DFT results

crystal; case; method; remark; ⁶⁷Zn quadrupolar coupling constant C_Q [MHz]
low-density a-InGaZnO4 model with ρ = 5.53 g·cm⁻³; "Zn atom (bonded to 4 O; 3.38 Å from the defect) at an O vacancy holding two H (charge +2; as one H on metal and a hydroxyl; the missing O was bonded to 2 In and 1 Zn; nearest metals In at 2.1 Å, In at 2.1 Å, Zn at 2.6 Å, Zn at 3.6 Å and Zn at 3.6 Å)"; LAK on r²SCAN geometries; "such values missed their lab check; a learned potential made the glass"; -20.8